Within r²SCAN+rVV10, a freestanding (100)-oriented monoclinic HfO2 (P21/c) thin film with a thickness of 6 cation layers (2 HF(ads) per side per cell, cell area 27 Å²) (remark: not checked against measurements; sensitive to the arrangement of H) is found to have an absolute electrostatic potential energy difference between the vacuum regions on either side of the slab of 0.00 eV and a shift in bulk-based ionization potential from the bare-slab value (averaged over both surfaces) of 0.03 eV.